At the DFT-PBE level, Hf12CoAgBi4 in No. 189 shows a calculated bandgap energy of 0.0 eV.
At the hybrid DFT (HSE06) level, ordered ZnS0.8Te0.2 in No. 119 shows a calculated largest energy gap near the Fermi level of 2.120 eV and a calculated gap between the highest occupied and lowest unoccupied levels of 2.120 eV.